First-principles data

According to r2SCAN meta-GGA, an O atom (bonded to 1 In and 3 Zn; 3.07 Å from the defect) at interstitial H (charge +1; as a hydroxyl; nearest metals Zn at 2.4 Å, Zn at 2.4 Å, Zn at 2.6 Å, Zn at 2.7 Å and Zn at 2.7 Å) in amorphous ternary oxide containing indium and zinc in a mole ratio of 1 to 5 (remark: not checked against measurements; a learned potential made the glass; without the cell's charged background, about 0.2 eV higher per unit of positive charge; with the core hole its sign may differ) has an initial-state O 1s binding-energy shift (relative to its element's mean in the defect-free film) of -0.30 eV and an initial-state O 1s binding-energy shift (relative to the same atom without the defect) of 0.15 eV.

At the transition-state theory on r²SCAN+rVV10 level, the reaction O-[C5H13O2Si]* + Ru(EtCp)2 → O-Ru(EtCp)* + [C5H13O2Si]EtCp* (Ru(EtCp)2 = bis(ethylcyclopentadienyl)ruthenium) at a full inhibitor layer of trimethoxy(propyl)silane (bound by Si(nPr)(OMe)3 + H* → SiC5H13O2* + CH4O; 2.3 per nm²), less one molecule per cell, on hydroxylated m-ZrO2(-111) with 4.5 bridging OH/nm² (at a gas pressure of 10 Pa, in a 1.33 nm² simulation cell) (remark: not checked against measurements; the product can fall back, so it assumes a further step that takes 1 s; with estimated vibrations) shows a log10 of the net rate per site in s⁻¹, ignoring competing reactions (150 °C) of -45.5, a log10 of the net rate per site in s⁻¹, ignoring competing reactions (250 °C) of -39.7 and a log10 of the net rate per site in s⁻¹, ignoring competing reactions (350 °C) of -35.7.

At the r2SCAN meta-GGA level, a Ga atom (bonded to 5 O; 2.92 Å from the defect) at interstitial H (charge -1; as a hydroxyl; nearest metals Ga at 2.4 Å, Zn at 2.7 Å, In at 2.7 Å, Ga at 2.9 Å and Ga at 3.0 Å) in InGaZnO4 with an amorphous structure (remark: such values missed their lab check; a learned potential made the glass; metals trap two of the electrons, and in HSE06 such forms are almost never as stable as charge +1; includes a lasting rearrangement of the glass) shows a quadrupole coupling C_Q of ⁷¹Ga of 14.1 MHz and a field-gradient asymmetry η of 0.32.

At the ωB97M-V//ωB97X-D3(BJ) level, gaseous TiHCl (name: chlorohydridotitanium) (remark: not checked against measurements; spin-contaminated) shows a vertical electron affinity of 0.83 eV.

According to rev-vdW-DF2//r²SCAN+rVV10, the reaction NH2* + EtSH → SEt* + NH3 (EtSH = ethanethiol) on a-Si3N4 with 4.3 NH2/nm² and 4.3 NH/nm² (surface cell area 1.16 nm²) (remark: r2SCAN+rVV10 missed its lab check on barriers; its edge-sharing tetrahedra may be unusually reactive; one patch of a glass that a learned potential made; the slab has a lower form) has an activation barrier (from the adsorbed state) of 1.01 eV and a transition-state energy (relative to the separated reactants) of 0.39 eV.

According to B2GP-PLYP-D3(BJ)//ωB97X-D3(BJ), the gas-phase ion-pair formation e⁻ + WCl3(NH2) → WCl3⁺ + NH2⁻ + e⁻ (remark: not checked against measurements; a ground state's spin is unsure) has a thermochemical threshold energy at 0 K of 11.16 eV.

At the PBEsol on r²SCAN+rVV10 geometries level, the (11-20)-plane 180° domain wall of wz-Al0.833Lu0.167N ((11-20) armchair IDB, one 240-site random-alloy cell) (remark: not checked against measurements) shows a wall energy of 253 mJ/m².

According to r²SCAN ΔSCF on r²SCAN+rVV10 geometries, a surface Si atom (bonded to 3 O, and to Co of the adsorbate; 1.1 Å below the adsorbate-free surface's top heavy atom) beside reacted CoCp(CO)2 (inserted into a surface Si-O bond) on dehydrated amorphous SiO2 surface exposing strained silicon atoms and bearing 1.4 free OH groups per square nanometer (θ = 0.69 nm⁻²) (remark: its lab check passed, but had no case like this; one small patch, and a learned potential made the glass; the surface is metastable, as it has a lower form; other products may be lower) has a core-level Si 2p3/2 binding energy (from the vacuum level of the adsorbate-free surface, calibrated to one measured line) of 107.88 eV, a core-level Si 2p3/2 binding-energy shift (relative to the substrate's own line) of -0.93 eV, an initial-state part of the Si 2p3/2 shift (relative to the substrate's own line) of -0.13 eV and a final-state (screening) part of the Si 2p3/2 shift (relative to the substrate's own line) of -0.80 eV.

At the r²SCAN+rVV10//rev-vdW-DF2 level, CH3NCH2* + O* -> CH3NCH* + OH* on Mo (111) (remark: not checked against measurements) shows a reaction energy (each species adsorbed separately) of 0.44 eV.

According to rev-vdW-DF2, SiH4 on Ni/Si-terminated NiSi(111) in the presence of preadsorbed silicon (2.6 × 10¹⁴ atoms/cm²) (supercell area of 1.16 nm²) has a Si-H bond length within the adsorbate of 1.49 Å.

At the r²SCAN+rVV10//rev-vdW-DF2 level, adsorbed H2 on Ir(111) with preadsorbed F at 13.6 atoms/nm² (supercell area of 1.03 nm²) (remark: the same calculation in rev-vdW-DF2 missed its lab check on clean surfaces) shows an adsorption energy (negative if bound) of -1.10 eV.

According to CCSD(T)//ωB97X-D3(BJ), gaseous SbH2(NHMe) (name: dihydrido(methylamido)antimony) (remark: not checked against measurements; the ion is at best metastable) has an adiabatic electron affinity of -0.32 eV and an anion vertical detachment energy of 0.64 eV.